Calculated properties

TiLi (P4/nmm) by PET-OMat-S (machine-learned potential) -> average volume per atom 18.4 Å3/atom